Calculated properties

PBEsol gives a (100) film of Ba2OHI (~12 Å thick, indexed on the ordered crystal's axes, outermost Ba replaced by Sr) a VBM depth below vacuum of 4.98 eV.